Simulation summary

Q: What does r2SCAN give for monoclinic Pd3Te3Se (space group Cm, #8)?
A: The bulk modulus is 74 GPa.